When a (110)-oriented Ni2GdB2 surface (space group C2/c) is calculated with r2SCAN, the E_surf is 1.92 J m⁻². When a (010)-oriented Sr3GeO surface (space group Pnma) is calculated with r2SCAN+rVV10 (remark: may be polar), the E_surf is 1.00 J m⁻². When a (101)-oriented Ti4GeSi7 surface (space group I2_12_12_1) is calculated with r2SCAN, the E_surf is 1.92 J m⁻². When the (104) surface of Ti4MoCo (space group Amm2) is calculated with r2SCAN, the E_surf is 2.24 J m⁻².